Simulation summary

formula; space group; case; functional; remark; result
rock-salt MgO; -; interstitial Pd; DD-RSH-CAM; -; "(0/1-) charge transition level above the VBM 8.57 eV; (0/1-) charge transition level below the CBM 0.00 eV"
Ru0.25Cr0.75Si; #198; random alloy; r²SCAN; -; formation enthalpy -0.3 eV per atom
ZnTe; -; migration of the Hf interstitial, zinc-blende, 1+ charge state, unpaired electrons: 3; r²SCAN; "The search reached its limit of time before it had tried every likely hop, so a lower path is likelier than usual; If the spin changes on the way, to 1 unpaired electrons, the barrier in r2SCAN could be as low as 0.99 eV; this method missed its lab check"; ΔEm for three-dimensional migration 1.61 eV
TiLaGe; #129; neutral missing Ge atom, Ge-rich; r²SCAN; -; "formation energy of the unrelaxed defect 3.63 eV; change in total magnetic moment 0.1 Bohr magnetons"
Ti4ON3; Pm-3m; dilute Te solute; r²SCAN; "it replaces N; with a chemical potential of -2.92 eV for the replaced atom"; enthalpy of solution from the pure element 6.66 eV
CdCsP3O9; #62; F on the O site, site 4c at 0.36 0.25 0.57; r2SCAN with HSE06 band edges; -; "(1+/1-) charge transition level above the VBM 4.17 eV; (1+/1-) charge transition level below the CBM 2.25 eV"
Al3InAs4; #215; interstitial As; HSE; further charges may be stable; "(1+/1-) charge transition level above the VBM 1.31 eV; (1+/1-) charge transition level below the CBM 0.87 eV"
AuAsO4; #15; (10-1) slab, O termination above O and AuAs; r²SCAN; -; surface energy γ 0.7 J m⁻²
Sc2C3N6; #167; neutral missing Sc atom, Sc-rich; r²SCAN; -; "formation energy of the unrelaxed defect 12.97 eV; change in total magnetic moment 1 Bohr magnetons"
hexagonal La2O3; -; Hf on the La site neighboring Si on the La site; HSE; the host may rearrange around Hf_La–Si_La(+4); "(4+/2+) charge transition level above the VBM 0.45 eV; (4+/2+) charge transition level below the CBM 4.86 eV"
Ir2S2BrCl; #25; -; r2SCAN+rVV10; -; "E_exfol 17.8 meV Å⁻²; exfoliation energy 49 meV/atom; vacuum potential jump across the isolated layer 0.37 eV"
tetragonal MoZnSr2O6; -; -; r²SCAN; -; "minimum molybdenum–oxygen bond distance d_min 1.91 angstrom; minimum zinc–oxygen bond distance d_min 2.07 angstrom; minimum strontium–oxygen bond distance d_min 2.59 angstrom"
Ca3Al2P4; C2/c; (110) surface, ending in AlP over Ca; r²SCAN; -; "displacement of surface aluminum atoms away from the middle of the slab -0.41 angstrom; displacement of surface phosphorus atoms away from the middle of the slab 0.15 angstrom"
MgSeO4; #62; F on the O site, site 8d at 0.12 0.05 0.33; r2SCAN with HSE06 band edges; -; luminescence band width at 300 K for capture of a hole by the defect with charge 0 0.83 eV
Si2N2O; #36; missing O atom neighboring a missing Si atom; r²SCAN; "the host may rearrange around v_O–v_Si(+2); a lower state of v_O–v_Si(+2) may be missing; v_Si can rearrange into a lower defect"; E_bind ((v_O-v_Si)[2+] formed from v_O[2+] + v_Si[0], positive means attraction) 4.24 eV
RhGeTe; #61; Sb on the Te site; r2SCAN with HSE06 band edges; -; "number of unpaired electrons per defect of charge 0 1; number of unpaired electrons per defect of charge -1 0.00"